Calculated properties

compound & symmetry & case & functional & valence band maximum below the vacuum level [eV] \\
\hline
tetragonal In3Ga2As2Sb3 & I-4m2 & (100) slab, 4.4 Å slab & r2SCAN+rVV10 & 4.79 \\
monoclinic Hf3S2Se2Te2 & C2 & nanosheet, 1-layer slab & rev-vdW-DF2 & 5.45 \\
monoclinic InBiS2 & C2/m & (010) slab, 9.3 Å slab & HSE06 & 4.89 \\
orthorhombic Ag2CdSiS2Se2 & Fmm2 & (110) slab, 11.3 Å slab & HSE06 & 6.47 \\
orthorhombic RbAlS2 & Ama2 & (110) slab, 10.5 Å slab & r2SCAN & 5.62 \\
tetragonal Rb2CdF2Cl2 & I4/mmm & (100) slab, 6.9 Å slab & r2SCAN+D3(BJ)-ATM & 6.17 \\
hexagonal Rb3OI & P6_3/mmc & (11-20) slab, 15.4 Å slab & PBEsol & 1.91 \\
SnPt2Se6 & - & Pb substituting for Sn in a sheet, 1 in 4 & HSE12s & 6.33 \\
ZrSeTe & C2/m & sheet, 2 layers & r2SCAN & 5.11 \\
rhombohedral GeSi6C & R3m & (11-20) slab, 3.7 Å slab & BLYP & 4.48 \\
orthorhombic MgCdTe2 & Pmc2_1 & (110) slab, 15.8 Å slab & TASK & 5.88 \\
orthorhombic Sr3SeTe2 & Immm & (010) slab, 13.0 Å slab & PBEsol & 4.45 \\
orthorhombic NaAuO2 (sodium aurate) & Cmcm & (100) slab, 9.0 Å slab & HISS & 6.21 \\
Cu2ZnO3 & Pmmn & (100) surface, 7.8 Å film & WC & 4.85 \\
orthorhombic Mg2Cd3S3Se2 & Imm2 & (100) slab, 6.2 Å slab & PBEsol & 5.59 \\
trigonal KNaCu2Te2 & P-3m1 & (11-20) slab, 4.4 Å slab & HISS & 5.01 \\
rhombohedral Ba2AuN & R-3m & (11-20) slab, 18.0 Å slab & HSE12s+SOC & 2.95 \\
CdZn3S2Te2 & P3m1 & (11-20) surface, 8.3 Å film & LDA & 5.74 \\
monoclinic ScIn4N5 & Cm & (010) slab, 5.3 Å slab & optB88-vdW & 4.67 \\
tetragonal Be4CdTe5 & I-4m2 & (100) slab, 4.1 Å slab & PBEsol & 4.89 \\
TiSn4S9Se & Cm & sheet, 1 layer & r2SCAN+rVV10 & 6.42 \\
trigonal TlCdCrCl6 & P312 & (11-20) slab, 6.5 Å slab & r2SCAN & 7.22 \\
hexagonal ScSH & P-6m2 & (11-20) slab, 6.9 Å slab & r2SCAN+D3(BJ)-ATM & 5.52 \\
BaAlSnH & - & (11-20) film, about 11 Å thick (on the ordered crystal's own axes) & LDA & 4.04 \\